Computed values

Within PET-MAD-S 1.6 (machine-learned potential), TaNb2Mo3 (space group P4/mmm, no. 123) is found to have a lowest q = 0 optical phonon frequency ν_opt (minus sign if imaginary) of 75.69 cm⁻¹.
ScPt6Cu (space group P4/mmm) was studied in HSE, where its calculated electronic band gap equals 0.00 eV.
Within r²SCAN+D3(BJ)-ATM, Ag2GeTeO6 (space group R3) is found to have an atomic volume of 12.8 Å³ per atom.
Hf3TiC2N2 (space group Cmmm, no. 65) was studied in PET-OMat-S (machine-learned potential) (remark: without LO-TO splitting), where its top zone-centre optical mode equals 712 cm⁻¹.
Within GGA-PBEsol, NaAgF2 (space group P63/mmc, no. 194) is found to have an E_form of -1.80 eV atom⁻¹.
Within r²SCAN, Be2Pb2P3Sb (space group C2) is found to have a mean Pb-site bond distance (CN = 4) of 2.699 Å.
Ga3AlPAs3 (space group Pmm2, no. 25) (+0.75% strain applied along the [010] axis) was studied in PBEsol+D3, where its atomic volume equals 22.2 Å³ per atom.
gallium nitride (GaN) (space group P63/mmc, no. 194) was studied in r²SCAN+D3(BJ) (remark: doubtful: it includes the strain energy of another functional's geometry), where its E − EWZ equals 528.2 meV/atom.
Within r²SCAN, BaNiSnGe2 (space group I4mm) is found to have a basal-plane resistivity due to electron-phonon scattering at 300 K of 15.82 μΩ cm, a phonon resistivity ρph parallel to c at T = 300 K of 28.27 μΩ cm, an electron-phonon coupling parameter of 0.361 and an electronic mean free path at T = 300 K of 9.188 nm.
MgCdZn2Se4 (space group Pmm2, no. 25) was studied in GGA-PBEsol, where its E_form equals -0.77 eV atom⁻¹.
Within r²SCAN, Y2WN4 (space group Fddd, no. 70) (at the lattice parameters of La2WN4) (remark: without LO-TO splitting) is found to have a top zone-centre optical mode of 872 cm⁻¹.
Within GGA-PBEsol, In4AlN5 (space group R3m) is found to have a lowest q = 0 optical phonon frequency ν_opt (minus sign if imaginary) of 53.86 cm⁻¹.